Simulation summary

crystal & case & functional & remark & isotropic ¹⁴N hfcc [MHz] & ¹⁴N dipolar HFCC A_dip (A∥ = A_iso + 2A_dip) [MHz] & e²Qq/h (¹⁴N) [MHz] & EFG asymmetry parameter η & net unpaired spin inside the atomic Voronoi polyhedron [electrons] & atomic s spin population ρ_s (PAW sphere) [electrons] \\
\hline
c-boron nitride & carbon–magnesium complex (C_{B}–Mg_{B}), charge -1, spin 1/2, about C1 symmetry, nucleus: N with 1 C at 1.40 Å, 2 B at 1.50 to 1.54 Å and 1 Mg at 1.84 Å, 1.4 Å from the atom with the most spin & HSE06 & this charge is never the stable one & -7.29 & 1.19 & -4.41 & 0.58 & 0.013 & -0.003 \\